First-principles data

- BaSnO3(100) on top of cubic CsPbBr3(100): r2SCAN+rVV10 work of interfacial separation 1.29 J/m2, shortest interatomic distance across the interface 2.66 Å, interface dipole -1.01 eV
- PdTe(10-10) on top of CdCl2(0001): r2SCAN+rVV10 (remark: this method failed a lab check: work of separation) work of interfacial separation 0.213 J/m2
- CaF2(110) on top of La2Si2O7(011): r2SCAN+rVV10 work of interfacial separation 1.33 J/m2, shortest interatomic distance across the interface 2.24 Å, interface dipole 0.726 eV
- film of W(110) on Nb2C(0001): r2SCAN+rVV10 work of separation (WoS) 5.67 J/m2, min(W_sep, 2γ_metal) 5.67 J/m2, Young–Dupré contact angle 63.3 degrees, interlayer distance at the interface 2.41 Å